{"formula": "BiSb11Te12", "sg": "Pm, monoclinic", "case": "close pair", "xc": "rVV10", "binding energy Eb of the defect pair (negative for attraction) [eV]": 0.000}
{"formula": "La6Sc3CoPt5", "sg": "Cmmm, orthorhombic", "case": "close pair", "xc": "r2SCAN+SOC", "remark": "doubtful: it includes the strain energy of another functional's geometry", "binding energy Eb of the defect pair (negative for attraction) [eV]": 0.044}
{"formula": "Cu6As2PS7", "sg": "Pm, monoclinic", "case": "far pair", "xc": "r2SCAN+SOC", "remark": "doubtful: it includes the strain energy of another functional's geometry", "binding energy Eb of the defect pair (negative for attraction) [eV]": -0.098}
{"formula": "NaTi7Al4N4", "sg": "Pm", "case": "close pair", "xc": "PET-OMAD-S (machine-learned potential)", "binding energy Eb of the defect pair (negative for attraction) [eV]": -0.126}
{"formula": "Ti3Sn12S15P2Se13", "sg": "Cm", "case": "far pair", "xc": "DFT-LDA", "remark": "doubtful: it includes the strain energy of another functional's geometry", "binding energy Eb of the defect pair (negative for attraction) [eV]": 0.019}
{"formula": "Ca5LaAg4Ga2", "sg": "P4/mmm, tetragonal", "case": "middle pair", "xc": "HSE06 hybrid DFT", "remark": "doubtful: it includes the strain energy of another functional's geometry", "binding energy Eb of the defect pair (negative for attraction) [eV]": -0.135}
{"formula": "Ca6Mg3Cu10Au2Ga9", "sg": "C222, orthorhombic", "case": "close pair", "xc": "SevenNet-l3i5 (machine-learned potential)", "binding energy Eb of the defect pair (negative for attraction) [eV]": 0.023}
{"formula": "ordered Hf1.75Ti0.25Ir", "sg": "Imma, orthorhombic", "case": "middle pair", "xc": "r2SCAN meta-GGA", "remark": "doubtful: the cells may differ in a second way, such as a distortion that only some of them made, so their differences needn't come from the stated change", "binding energy Eb of the defect pair (negative for attraction) [eV]": -0.036}
{"formula": "Fe5CoNi2", "sg": "P1, triclinic", "case": "close pair", "xc": "HSEsol", "remark": "doubtful: it includes the strain energy of another functional's geometry", "binding energy Eb of the defect pair (negative for attraction) [eV]": 0.367}
{"formula": "CdIn7Se8", "sg": "Pm, monoclinic", "case": "middle pair", "xc": "r2SCAN+D3(BJ)", "binding energy Eb of the defect pair (negative for attraction) [eV]": 0.141}
{"formula": "In2B25P27", "sg": "Imm2", "case": "close pair", "xc": "vdW-DF3-opt2", "remark": "doubtful: it includes the strain energy of another functional's geometry", "binding energy Eb of the defect pair (negative for attraction) [eV]": -0.337}
{"formula": "In6Ga12As3Bi2Sb13", "sg": "P31m, trigonal", "case": "middle pair", "xc": "DFT (PBEsol)", "remark": "doubtful: the reference from which the result counts may be unsound", "binding energy Eb of the defect pair (negative for attraction) [eV]": -0.030}